Computed values

Cr2KRb3Cl9 (space group P-3m1) | r2SCAN+U+rVV10 | calculated band gap: 0.32 eV
C14H20CoN8O8 (space group P-1) | r2SCAN+rVV10 | volume: 9.1 Å³ per atom